r²SCAN, on the structure from r²SCAN, of the electrons alone run on ordered Ga0.25Al0.75N [P3m1] finished: refractive index from the r2SCAN meta-GGA = 2.115, birefringence Δn (r2SCAN) = 0.039